Simulation summary

At the hybrid DFT (HSE06) level, a neutral Ru interstitial in La2RuSi (space group R3m) (28-atom cell, from the pure elements) (remark: doubtful: it includes the strain energy of another functional's geometry) shows an E_f of 0.05 eV.

According to MS-PBEl, a neutral Rh-on-Ge antisite in Sr2RuRhGe2 (space group P-4m2) (24-atom cell, from the pure elements) (remark: doubtful: it includes the strain energy of another functional's geometry) has an E_f of 2.42 eV.

According to PET-MAD-S 1.6 (machine-learned potential), a neutral P self-interstitial (Pᵢ) in Y₂ZrP₃ (space group I4/mmm, No. 139) (30-atom supercell, referenced to the pure elements) has an E_f of 1.48 eV.

According to PET-OMat-S (machine-learned potential), a neutral missing Ba atom (VBa) in Ba₂LaNbO₆ (space group R3̄, No. 148) (30-atom supercell, referenced to the pure elements) has an E_f of 7.25 eV.

According to MACE-MPA-0 (machine-learned potential), a neutral La self-interstitial (Laᵢ) in La₂OS₂ (space group Ibam, No. 72) (30-atom supercell, referenced to the pure elements) has an E_f of 3.13 eV.

According to hybrid DFT (HSE06), a neutral missing Cr atom (VCr) in Sc₂MoCr (space group P4mm, No. 99) (32-atom supercell, referenced to the pure elements) (remark: doubtful: it includes the strain energy of another functional's geometry) has an E_f of 0.78 eV.

According to r²SCAN+D3(BJ), a neutral S vacancy (next to 1 Sn and 2 Ta) in TaSn2S4Se2 (space group C2/m) (27-atom cell, from the pure elements) has an E_f of 2.16 eV.

At the optPBE-vdW level, a neutral Hf vacancy (site 2 of 3) in Hf3Ti2W3C4 (space group P3m1) (48-atom cell, from the pure elements) (remark: doubtful: it includes the strain energy of another functional's geometry) shows an E_f of 4.23 eV.

According to DFT (r2SCAN), a neutral missing Ge atom (VGe) (site 1 of 2) in SrLaIr₄Ge₄ (space group P4/mmm, No. 123) (30-atom supercell, referenced to the pure elements) has an E_f of 2.60 eV.

At the SevenNet-l3i5 (machine-learned potential) level, a neutral Ga vacancy (next to 1 As and 3 P) in In2GaP2As (space group Pm) (24-atom cell, from the pure elements) shows an E_f of 2.68 eV.

At the DFT-PBEsol level, a neutral Pd vacancy (4-fold site) in PdAgO2 (space group C2/m) (24-atom cell, from the pure elements) (remark: doubtful) shows an E_f of 1.75 eV.

According to MACE-MPA-0 (machine-learned potential), a neutral missing Co atom (VCo) (next to 8 Co and 4 Ru) in Ru₃Co₅ (space group Cmm2, No. 35) (32-atom cell, Ru-rich growth conditions) has an E_f of 2.14 eV.

According to DFT (r2SCAN), a neutral missing Cs atom (VCs) (site 1 of 2) in Cs₃RhF₆ (space group R3̄, No. 148) (30-atom supercell, referenced to the pure elements) has an E_f of 3.94 eV.

According to MACE-MPA-0 (machine-learned potential), a neutral Sb-on-Ti antisite in Sc2Ti2BiSb (space group I4mm) (30-atom cell, from the pure elements) has an E_f of 0.72 eV.

At the MACE-MPA-0 (machine-learned potential) level, a neutral N self-interstitial (Nᵢ) in InGa₆AlN₈ (space group P3m1, No. 156) (48-atom supercell, referenced to the pure elements) shows an E_f of 3.23 eV.

According to OFR2, a neutral Au vacancy in Ni3Au2CuSn6 (space group P-3m1) (36-atom cell, from the pure elements) (remark: doubtful: it includes the strain energy of another functional's geometry) has an E_f of 1.23 eV.

According to hybrid DFT (HSE06), a neutral Ga antisite on the Ir site (GaIr) (site 1 of 3) in Ir₅GaAl₄ (space group P4/mmm, No. 123) (40-atom supercell, referenced to the pure elements) (remark: doubtful: it includes the strain energy of another functional's geometry) has an E_f of 3.38 eV.

At the rVV10 level, a neutral Te vacancy (site 7 of 7) in ScGeSb3Te7 (space group P3m1) (36-atom cell, from the pure elements) shows an E_f of 1.56 eV.

At the r²SCAN+D4 level, a neutral C interstitial defect (Cᵢ) in SrCuGaSi₂ (space group I4̄m2, No. 119) (25-atom supercell, referenced to the pure elements) shows an E_f of 2.09 eV.

According to DFT (r2SCAN), a neutral Ge antisite on the Sr site (GeSr) in melilite-type Sr₂MnGe₂O₇ (48-atom supercell, referenced to the pure elements) has an E_f of 5.56 eV.

At the DFT-PBEsol level, a neutral Cu-on-Co antisite (site 2 of 2) in Co2NiCu5 (space group Pmm2) (32-atom cell, from the pure elements) shows an E_f of 0.06 eV.

At the hybrid DFT (HSE06) level, a neutral Ag-on-Al antisite in YAuAgAl (space group F-43m) (32-atom cell, from the pure elements) (remark: doubtful: it includes the strain energy of another functional's geometry) shows an E_f of 0.68 eV.

According to hybrid DFT (HSE06), a neutral Bi self-interstitial (Biᵢ) in Ca₂BiSb (space group R3m, No. 160) (32-atom supercell, referenced to the pure elements) (remark: doubtful: it includes the strain energy of another functional's geometry) has an E_f of 0.96 eV.

At the DFT (LDA) level, a neutral In antisite on the Bi site (InBi) (site 2 of 2) in In₁₂SnBi₃ (space group P4/mmm, No. 123) (32-atom supercell, referenced to the pure elements) (remark: doubtful: it includes the strain energy of another functional's geometry) shows an E_f of -0.05 eV.

According to r²SCAN+D3(BJ), a neutral Cu interstitial in Bi3SbSTe5 (space group Cm) (30-atom cell, from the pure elements) has an E_f of 1.35 eV.

According to r²SCAN+SOC, a neutral Al antisite on the Ga site (AlGa) (site 2 of 2) in Ga₄Al₃As₇ (space group R3, No. 146) (42-atom supercell, referenced to the pure elements) (remark: doubtful: it includes the strain energy of another functional's geometry) has an E_f of -0.35 eV.

According to hybrid DFT (HSE06), a neutral missing Te atom (VTe) (site 2 of 3) in W₂Mo₂S₅Te₃ (space group P3m1, No. 156) (48-atom supercell, referenced to the pure elements) (remark: doubtful: it includes the strain energy of another functional's geometry) has an E_f of 1.98 eV.

At the rev-vdW-DF2 level, a neutral O interstitial defect (Oᵢ) in NbGaF₆ (space group P312, No. 149) (24-atom supercell, referenced to the pure elements) (remark: doubtful: it includes the strain energy of another functional's geometry) shows an E_f of -1.98 eV.

According to DFT (r2SCAN), a neutral missing S atom (VS) (site 5 of 6) in TiMo₃S₆Te₂ (space group P1, No. 1) (24-atom supercell, referenced to the pure elements) (remark: doubtful: it includes the strain energy of another functional's geometry) has an E_f of 3.39 eV.

According to SevenNet-l3i5 (machine-learned potential), a neutral missing O atom (VO) (next to 1 Pb and 2 Ti) in TiPbO₄ (space group I4₁md, No. 109) (24-atom supercell, referenced to the pure elements) (remark: doubtful: the cell's symmetry or starting geometry may have kept it from a lower structure) has an E_f of 1.00 eV.

According to r²SCAN+rVV10, a neutral Ni vacancy (site 2 of 2) in MgNi2IrO6 (space group R3) (40-atom cell, from the pure elements) (remark: doubtful: it includes the strain energy of another functional's geometry) has an E_f of 4.05 eV.

At the WC level, a neutral H interstitial defect (Hᵢ) in InGa₃P₂As₂ (space group P4̄m2, No. 115) (32-atom supercell, referenced to the pure elements) (remark: doubtful: it includes the strain energy of another functional's geometry) shows an E_f of 1.60 eV.